DFT results

| crystal | symmetry | theory | D_calc [g/cm³] | formation energy with respect to competing phases [meV per atom] | atomization energy per atom [eV atom⁻¹] |
|---|---|---|---|---|---|
| Sr2LuTaO6 | R-3 | r2SCAN | 7.51 | 8 | 6.74 |